Rb3Tb2DyO6 (space group C2/m, No. 12) | r2SCAN | conduction-band density-of-states effective mass 1.3 m₀ | effective density of states for electrons at T = 300 K 3.8e+19 cm^-3 | spacing of the two lowest CBs 0.90 eV | m_h* 2.1 m₀ | DOS effective mass m*_DOS (holes) 6.7 m₀ | hole effective density of states (Nv) at 300 K 4.4e+20 cm^-3
Ca2IrC (space group P4/mmm) | r2SCAN | average volume of calcium atoms by Bader partitioning 20.1 Å^3 | average volume of iridium atoms by Bader partitioning 44.5 Å^3 | average volume of carbon atoms by Bader partitioning 14.7 Å^3
K2CaCu2Br6 (space group C2/m) | r2SCAN+rVV10 | minimum Cu–Br interatomic distance 2.35 angstrom | minimum Ca–Br interatomic distance 2.86 angstrom | minimum K–Br interatomic distance 3.23 angstrom
Sc2HfNi4Si4 (space group Immm) | r2SCAN | minimum Ni–Si interatomic distance 2.33 angstrom | minimum Hf–Si interatomic distance 2.73 angstrom | minimum Sc–Si interatomic distance 2.73 angstrom
SrRhSi (space group P4/nmm) | r2SCAN+rVV10 | reflectivity for light of wavelength 450 nm 34 % | reflectivity for light of wavelength 550 nm 44 % | reflectivity for light of wavelength 633 nm 54 % | reflectivity for light of wavelength 650 nm 56 %
ZrNi9Sb2 (space group P4/mmm, No. 123) | r2SCAN | abs(C_Q) for Sb 28.2 MHz | position of the highest-frequency peak in the antimony NQR spectrum 8.47 MHz
RbKTe (space group Pnma, No. 62) | r2SCAN+rVV10 | E_hull 0.0 meV/atom | cohesive energy of the solid 2.65 eV/atom | crystallographic density D_x 3.31 g/cm^3 | formation energy per atom including spin-orbit coupling -1.221 eV/atom
Cs3Rb2ReO6 (space group C2/m, No. 12) | r2SCAN | abs(C_Q) for Re 205 MHz | position of the highest-frequency peak in the rhenium NQR spectrum 61.5 MHz
KAgYBr6 (space group C2, No. 5) | r2SCAN+rVV10 | principal EFG component V_zz at the Y site -3.66 ×10²¹ V/m² | EFG asymmetry (Y) 0.68
LaIr4Ga6 (space group P-6m2, No. 187) | r2SCAN | bulk modulus B 162 GPa
CsLiSO4 (space group Pnma, No. 62) | r2SCAN | abs(C_Q) for Li 0.038 MHz | position of the highest-frequency peak in the lithium NQR spectrum 0.021 MHz | principal EFG component V_zz at the S site -0.14 ×10²¹ V/m² | EFG asymmetry (S) 0.86 | abs(C_Q) for S 0.234 MHz | position of the highest-frequency peak in the sulfur NQR spectrum 0.131 MHz
Ca6Al7O16F (space group I-42d, No. 122) | r2SCAN | hole eff. mass (ab plane) 8.2 m₀ | effective hole mass along the crystallographic c axis 9.6 m₀
Li4P2O8·4H2O (space group P21/c, No. 14) | r2SCAN | formation energy -1.70 eV/atom
Sc4AsO2 (space group Cccm) | r2SCAN | mean atomic volume 17.9 Å³/atom
BaInGaF6 (space group P3m1, No. 156) | r2SCAN | average volume of barium atoms by Bader partitioning 23.5 Å^3 | average volume of indium atoms by Bader partitioning 23.2 Å^3 | average volume of gallium atoms by Bader partitioning 6.5 Å^3 | average volume of fluorine atoms by Bader partitioning 13.5 Å^3
Y2Fe12P7 (space group P-6, No. 174) | r2SCAN | Y 4d electron count per atom (filled states) 2.5 | occupied Y 4d band center relative to the Fermi level -3.52 eV | Fe 3d electron count per atom (filled states) 6.8 | occupied Fe 3d band center relative to the Fermi level -2.69 eV | P 3p electron count per atom (filled states) 3.8 | occupied P 3p band center relative to the Fermi level -5.30 eV
Ba6Cu2Zn (space group Immm, No. 71) | r2SCAN | smallest copper–copper separation d_min 2.41 angstrom | minimum Ba–Cu interatomic distance 3.35 angstrom | minimum Ba–Zn interatomic distance 3.53 angstrom
PtIrSe4 (space group P2/m) | r2SCAN+rVV10 | computed E_gap with SO coupling 0.00 eV
Cu6Br5Cl (space group P3m1, No. 156) | r2SCAN+rVV10 | splitting of the top two valence bands 0.02 eV
Sb2O3 (space group Pccn) | r2SCAN | average volume of antimony atoms by Bader partitioning 21.4 Å^3 | average volume of oxygen atoms by Bader partitioning 14.3 Å^3
Ca3Ni2O7 (space group Cmc21) | HSE06 | electron effective mass m* 0.41 m₀
Cs4Mn3Cl10 (space group I4/mmm, No. 139) | r2SCAN+U+rVV10 shifted to the HSE06 gap | n_∞ 1.75 | high-frequency relative permittivity 3.06 | index of refraction at 589 nm 1.78 | birefringence in the long-wavelength limit 0.001 | birefringence (λ = 589 nm) 0.001 | V-number 41
BaIn(BF4)F2 (space group P1, No. 1) | r2SCAN | ratio of bulk modulus to shear modulus 2.04 | P-wave velocity V_P 3.04 km s⁻¹ | transverse acoustic velocity 1.65 km s⁻¹ | average acoustic velocity 1.84 km s⁻¹ | Debye characteristic temperature 218 K | glass limit of κ_lat 0.56 W/mK
C22H22Cl2CuN2O8S2 (space group P-1) | r2SCAN+rVV10 | average net Bader charge per Cl atom 3.30 e